Calculated properties

crystal	space group	system	method	cell efficiency in sunlight [%]	open-circuit voltage in sunlight [V]	short-circuit current per watt in sunlight [mA/W]	fill factor in sunlight [%]
AgAl3Sb2Te2	P-4m2	light: sun, lifetime: 1, gap: HSE06, bands: semilocal	a photovoltaic cell's simulation (drift-diffusion, with HSE06's gap and AMSET on r²SCAN's bands)	17.2	0.76	289	78